ZrAl3-type Pd3In (space group I4/mmm) was studied in r2SCAN, where its colour CIELAB (L*) equals 84, its colour CIELAB (a*) equals 0.00, its colour CIELAB (b*) equals 7 and its colour CIELAB (C*) equals 7. Within HSE06, NaLiSnAs2 (space group C2/m, monoclinic) is found to have a calculated least direct gap of 0.53 eV, a calculated band gap with spin-orbit coupling of 0.48 eV and a calculated least direct gap with spin-orbit coupling of 0.48 eV. Within r2SCAN, Na3UPu2S6 (space group C2/m, monoclinic) is found to have an electron density of states mass of 6.2 m_e, an effective density of conduction states at 300 K of 3.8e+20 per cm³, a distance to the next conduction band of its spin of 0.03 eV, a distance to the conduction bottom of the other spin of 0.93 eV, a hole mass of 3.5 m_e and a hole density of states mass of 6.6 m_e. Within r2SCAN+U+rVV10, TlAgFeCl5 (space group C2/c, monoclinic) is found to have a largest spin moment within a sphere of 3.87 μB. Y2PtSe (space group R3m) was studied in HSE06, where its calculated band gap equals 0.0 eV. CeCo4B (space group P6/mmm, hexagonal) was studied in r2SCAN, where its density equals 8.66 g/cm³. Within r2SCAN, Ti4Mn3Ru (space group Pmmm, orthorhombic) (remark: metallic, and in good metals electrons carry most of the heat) is found to have a bulk over shear modulus of 1.46, a longitudinal sound speed of 5.54 km/s, a transverse sound speed of 3.31 km/s, a mean sound speed of 3.66 km/s, a Debye temperature of 453 K and a minimum lattice thermal conductivity of 1.2 W/(m K). Within r2SCAN+rVV10, RbCuCrTe2Se (space group P21/m) is found to have a magnetic moment of 0.4 μB/atom.